Computed values

crystal	symmetry	method	result
Mn12P7	P-6, no. 174	r2SCAN	Mn–P nearest-neighbor distance 2.28 Å
HfRuGe2	Pbam, no. 55	r2SCAN	Ru–Ge nearest-neighbor distance 2.43 Å; closest Ge–Ge contact distance 2.45 Å; Hf–Ge nearest-neighbor distance 2.68 Å
NiPd5	P-62m, no. 189	r2SCAN	closest Pd–Pd contact distance 2.70 Å; Ni–Pd nearest-neighbor distance 2.72 Å
Ba4Al3Si5	P-6m2, no. 187	r2SCAN	Al–Si nearest-neighbor distance 2.47 Å; closest Si–Si contact distance 2.47 Å; Ba–Si nearest-neighbor distance 3.48 Å; Ba–Al nearest-neighbor distance 3.58 Å
K3Na2TiF9	P-3m1, no. 164	r2SCAN	Ti–F nearest-neighbor distance 1.87 Å; Na–F nearest-neighbor distance 2.15 Å; K–F nearest-neighbor distance 2.57 Å
TlHoGeCl6	P312, no. 149	r2SCAN+rVV10	Ho–Cl nearest-neighbor distance 2.62 Å; Ge–Cl nearest-neighbor distance 2.66 Å; Tl–Cl nearest-neighbor distance 3.15 Å
La4InGe3	Pmm2, no. 25	r2SCAN	closest Ge–Ge contact distance 2.71 Å; In–Ge nearest-neighbor distance 2.77 Å; La–Ge nearest-neighbor distance 3.22 Å; La–In nearest-neighbor distance 3.26 Å
HfZr2Ni9	P4/mmm	r2SCAN	Hf–Ni nearest-neighbor distance 2.61 Å; closest Ni–Ni contact distance 2.61 Å; Zr–Ni nearest-neighbor distance 2.62 Å
Na4MgH6	Cc, no. 9	r2SCAN	Mg–H nearest-neighbor distance 1.86 Å; Na–H nearest-neighbor distance 2.15 Å
La5InAl2	I4/mcm, no. 140	r2SCAN	closest Al–Al contact distance 2.74 Å; La–Al nearest-neighbor distance 3.28 Å; La–In nearest-neighbor distance 3.45 Å
BaRhSn	C2/m, no. 12	r2SCAN	Rh–Sn nearest-neighbor distance 2.63 Å; Ba–Rh nearest-neighbor distance 2.96 Å
Tl2CuCrBr6	Fm-3m, no. 225	r2SCAN+U+rVV10	Cr–Br nearest-neighbor distance 2.53 Å; Cu–Br nearest-neighbor distance 2.58 Å; Tl–Br nearest-neighbor distance 3.62 Å
Ba4Pt	Pm-3m, no. 221	r2SCAN	Ba–Pt nearest-neighbor distance 3.19 Å; closest Ba–Ba contact distance 4.51 Å
TiNi7	P-6m2, no. 187	r2SCAN	closest Ni–Ni contact distance 2.42 Å; Ti–Ni nearest-neighbor distance 2.50 Å
Ba2PuOsO6	Fm-3m, no. 225	r2SCAN	Os–O nearest-neighbor distance 1.98 Å; Pu–O nearest-neighbor distance 2.25 Å; Ba–O nearest-neighbor distance 2.99 Å
LiAm(CN2)2	P21/m, no. 11	r2SCAN	C–N nearest-neighbor distance 1.22 Å; Li–N nearest-neighbor distance 2.06 Å; Am–N nearest-neighbor distance 2.51 Å
HfTi2C	Cmmm	r2SCAN	Ti–C nearest-neighbor distance 2.09 Å; Hf–C nearest-neighbor distance 2.31 Å
Sr2ScRh4Sb3	P-4m2, no. 115	r2SCAN	Rh–Sb nearest-neighbor distance 2.62 Å; Sc–Rh nearest-neighbor distance 2.68 Å; Sr–Sb nearest-neighbor distance 3.36 Å
Bi2Fe2Ga2O9	Pbam	r2SCAN+U	Ga–O nearest-neighbor distance 1.80 Å; Fe–O nearest-neighbor distance 1.97 Å; Bi–O nearest-neighbor distance 2.14 Å
CsLiBa2I6	R3, no. 146	r2SCAN+rVV10	Li–I nearest-neighbor distance 3.03 Å; Ba–I nearest-neighbor distance 3.38 Å; Cs–I nearest-neighbor distance 3.67 Å
Fe3GeN	P-4m2	r2SCAN	Fe–N nearest-neighbor distance 1.94 Å; Fe–Ge nearest-neighbor distance 2.50 Å
Hf2PdH2	I4/mmm	r2SCAN	Hf–H nearest-neighbor distance 2.07 Å; Hf–Pd nearest-neighbor distance 2.85 Å
SrPdP	P-6m2	r2SCAN	Pd–P nearest-neighbor distance 2.39 Å; Sr–P nearest-neighbor distance 3.27 Å
Cs2Ag2CaBr6	C2/m, no. 12	r2SCAN+rVV10	Ag–Br nearest-neighbor distance 2.56 Å; Ca–Br nearest-neighbor distance 2.85 Å; Cs–Br nearest-neighbor distance 3.63 Å
KGaSi3O8 feldspar	P-1, no. 2	r2SCAN	Si–O nearest-neighbor distance 1.59 Å; Ga–O nearest-neighbor distance 1.81 Å; K–O nearest-neighbor distance 2.81 Å
LiRaVF6	C2, no. 5	r2SCAN+U	V–F nearest-neighbor distance 1.93 Å; Li–F nearest-neighbor distance 2.02 Å; Ra–F nearest-neighbor distance 2.67 Å
Ca2IrZn	Amm2, no. 38	r2SCAN	Ir–Zn nearest-neighbor distance 2.46 Å; Ca–Zn nearest-neighbor distance 2.99 Å; Ca–Ir nearest-neighbor distance 3.00 Å
TlCe(SO4)2	R-3m, no. 166	r2SCAN+U	S–O nearest-neighbor distance 1.48 Å; Ce–O nearest-neighbor distance 2.49 Å; Tl–O nearest-neighbor distance 3.13 Å
La6Ir2AuTe3	C2/m, no. 12	r2SCAN+rVV10	La–Ir nearest-neighbor distance 2.91 Å; La–Au nearest-neighbor distance 3.09 Å; La–Te nearest-neighbor distance 3.22 Å
RbKNpO4	I4mm, no. 107	r2SCAN	Np–O nearest-neighbor distance 1.90 Å; Rb–O nearest-neighbor distance 2.79 Å; K–O nearest-neighbor distance 2.88 Å
Tl2Mo7O22	C2/c	r2SCAN	Mo–O nearest-neighbor distance 1.70 Å; Tl–O nearest-neighbor distance 2.71 Å
PdPtCuGa	F-43m, no. 216	r2SCAN	Pd–Cu nearest-neighbor distance 2.62 Å; Pd–Ga nearest-neighbor distance 2.62 Å; Pt–Cu nearest-neighbor distance 2.62 Å